Calculated properties

gamma-MnSe by r2SCAN → c_V(298 K) 0.354 J/g·K
scheelite-type WSrO₄, holes by r2SCAN with spin–orbit coupling → thermoelectric power at 600 K and a carrier density of 1e+18 cm⁻³ 810 μV/K, thermoelectric power at 600 K and a carrier density of 1e+19 cm⁻³ 612 μV/K, thermoelectric power at 600 K and a carrier density of 1e+20 cm⁻³ 415 μV/K, thermoelectric power at 600 K and a carrier density of 1e+21 cm⁻³ 224 μV/K
ZnCs₃Br₅ (space group I4/mcm) by r2SCAN+rVV10 → upper limit of the phonon spectrum 231 1/cm, frequency of the highest longitudinal optical (LO) mode at the Γ point 231 1/cm, phonon band center 83 1/cm, Debye temperature θ_D from the average phonon frequency 159 K, largest phonon DOS gap 77 1/cm, ZPE 15.4 meV/atom
NASICON-type AgZr₂P₃O₁₂, holes by HSE06 with spin–orbit coupling → thermoelectric power at 900 K and a carrier density of 1e+18 cm⁻³ 802 μV/K, thermoelectric power at 900 K and a carrier density of 1e+19 cm⁻³ 603 μV/K, thermoelectric power at 900 K and a carrier density of 1e+20 cm⁻³ 405 μV/K, thermoelectric power at 900 K and a carrier density of 1e+21 cm⁻³ 205 μV/K